DFT results

| crystal | symmetry | method | ΔEf [eV per atom] |
|---|---|---|---|
| As2EuIn2 | P6_3/mmc | BLYP | -0.65 |
| seligmannite AsCuPbS3 | - | BLYP | -0.34 |
| Ba2GaTe5Y | Cmc2_1 | HSE06 | -1.52 |
| CRe2 | P6_3/mmc | rVV10 | 0.02 |